Calculated properties

Calculations on the band of the Si-O stretch of OH bonded to Si (one mode per cell) at the reacting site before the step O-HfCl(OH)2* + H2O → O-Hf(OH)3* + HCl (earlier: HfCl4 binds at O-H and loses Cl as HCl, then H2O replaces the grafted group's Cl with OH, releasing HCl (twice)) on α-cristobalite SiO2(101) slab bearing 4.9 single silanols (≡Si-OH) per square nanometer of surface (simulation cell of 1.6 nm²) with rev-vdW-DF2 (remark: not checked against measurements) yield an infrared intensity I⊥ (per cell, field perpendicular to the surface plane) of 49 km/mol.